DFT results

DFT-LDA run on GeBi2Sb2Te7 in P3m1 (remark: doubtful: it includes the strain energy of another functional's geometry) finished: energy of formation = -0.13 eV/atom
DFT (PBEsol) run on monoclinic HfTaTe4 in P2/m, #10 (remark: doubtful: it includes the strain energy of another functional's geometry) finished: energy of formation = -0.54 eV/atom
DFT-LDA run on tetragonal CuS2Sn in P4mm, #99, ultrathin sheet, 1 layer (remark: doubtful: it includes the strain energy of another functional's geometry) finished: energy of formation = -0.11 eV/atom
MACE-MPA-0 (machine-learned potential) run on rhombohedral Br2LaZr in R3m, #160, ultrathin sheet, 1 layer (remark: doubtful: it includes the strain energy of another functional's geometry) finished: energy of formation = -1.08 eV/atom
LAK run on tetragonal Al4Bi2PSb in I-42m, #121 (remark: doubtful: it includes the strain energy of another functional's geometry) finished: energy of formation = -0.13 eV/atom
DFT (PBEsol) run on inverse spinel Cd2SnO4 in Imma finished: energy of formation = -1.39 eV/atom
r2SCAN meta-GGA run on monoclinic Hf2O8SnTi in P2, #3 finished: energy of formation = -3.14 eV/atom
optB88-vdW run on monoclinic GeNiPtSi in Pm, #6 finished: energy of formation = -0.39 eV/atom